Compound & Symmetry & Case & Theory & Mean tensile surface stress (τ_11 + τ_22)/2 [N/m] \\
\hline
Ti3SiC2 & P63/mmc & (10-12) surface, ending in half a plane of Si2C2 over Ti & r2SCAN & 1.0 \\